DFT results

chalcopyrite MgSiN₂ was studied in r2SCAN (remark: signs depend on the cell's orientation), where its lattice-mediated part of the Pockels coefficient r63 equals 1.09 pm/V and its lattice-mediated part of the Pockels coefficient r41 equals 0.54 pm/V.

CdS [No. 186] was studied in r2SCAN and r2SCAN+rVV10 (remark: signs depend on the cell's orientation), where its lattice-mediated part of the Pockels coefficient r33 equals -1.33 pm/V, its lattice-mediated part of the Pockels coefficient r13 equals 0.66 pm/V and its lattice-mediated part of the Pockels coefficient r51 equals 0.64 pm/V.